Calculations on gaseous InCl(NEtMe) (name: chloro(ethylmethylamido)indium) with CCSD(T)//ωB97X-D3(BJ) (remark: not checked against measurements) yield an ionisation energy (vertical) of 8.51 eV, a vertical electron affinity of 1.49 eV, an adiabatic electron affinity (EA_a) of 2.60 eV and a vertical photodetachment energy of the anion of 3.15 eV.

With r2SCAN+rVV10//PBE0-D3(BJ), we obtain for the gas-phase reaction Al(N(CH3)2)2(hfac) → AlH(N(CH3)2)(hfac) + CH3NCH2 (hfac: hexafluoroacetylacetonate) (remark: not checked against measurements) a molar enthalpy of reaction at 298 K of 173.5 kJ/mol.